Be2B2O5 (space group C2, #5) by r²SCANh -> computed E_g 7.85 eV